{"formula": "Pd15SiAl16", "sg": "Fm-3m", "xc": "r2SCAN+SOC", "density of states within about 0.4 eV of the Fermi level [states/eV per atom]": 0.278}
{"formula": "FeSi-type AlPt", "case": "Cr(Al) center, 1 in 16", "xc": "HSE12s", "density of states within about 0.4 eV of the Fermi level [states/eV per atom]": 0.222, "spin polarisation near the Fermi level [%]": 14.86, "net spin moment of the cell [μB]": 3.075, "largest spin moment on one atom [μB]": 3.636}
{"formula": "Ni4ScMg3", "sg": "P4/mmm", "case": "V(Sc)^{0} center, 32-atom cell", "xc": "MS-B86bl", "remark": "doubtful: the average over energy may be far from the value at the Fermi level itself, and can even change the other way", "density of states within about 0.4 eV of the Fermi level [states/eV per atom]": 0.521}
{"formula": "Fe4MoHf", "sg": "F-43m", "case": "V(Mo)^{0} center, 24-atom cell", "xc": "PBEsol", "density of states within about 0.4 eV of the Fermi level [states/eV per atom]": 1.240, "spin polarisation near the Fermi level [%]": -1.60, "net spin moment of the cell [μB]": 21.68, "largest spin moment on one atom [μB]": 1.511}
{"formula": "NbCo4Cu", "sg": "F-43m", "case": "neutral Co-on-Nb antisite, 24-atom cell", "xc": "PBEsol", "density of states within about 0.4 eV of the Fermi level [states/eV per atom]": 1.308, "spin polarisation near the Fermi level [%]": -47.16, "net spin moment of the cell [μB]": 18.2, "largest spin moment on one atom [μB]": 1.944}
{"formula": "Sn3Si4C3", "sg": "Cm", "xc": "HISS", "density of states within about 0.4 eV of the Fermi level [states/eV per atom]": 0.130}
{"formula": "Al6Ni3Co2Ru", "sg": "P2/m", "case": "In(Al) center (site 2 of 3), 16.7% In", "xc": "AM05", "density of states within about 0.4 eV of the Fermi level [states/eV per atom]": 0.458, "spin polarisation near the Fermi level [%]": 2.64, "net spin moment of the cell [μB]": 0.753, "largest spin moment on one atom [μB]": 0.366}
{"formula": "GeSi6C", "sg": "Amm2", "case": "P(Si) center (next to 1 C), 1 in 24", "xc": "PBEsol", "density of states within about 0.4 eV of the Fermi level [states/eV per atom]": 0.158}
{"formula": "Co3MnHf2", "sg": "P63/mmc", "case": "Nb(Hf) center, 1 in 12", "xc": "PBEsol", "remark": "not the ground state", "density of states within about 0.4 eV of the Fermi level [states/eV per atom]": 1.193, "spin polarisation near the Fermi level [%]": 1.18, "net spin moment of the cell [μB]": 2.06, "largest spin moment on one atom [μB]": 0.572}
{"formula": "Y4BiTe3", "sg": "Cmmm", "xc": "rMS-RPBEl", "density of states within about 0.4 eV of the Fermi level [states/eV per atom]": 0.518}
{"formula": "Sr3AlO", "sg": "Pm-3m", "xc": "OFR2", "density of states within about 0.4 eV of the Fermi level [states/eV per atom]": 0.690}
{"formula": "Hf2Ti2NiPd", "sg": "Pmn21", "xc": "AM05", "density of states within about 0.4 eV of the Fermi level [states/eV per atom]": 1.086}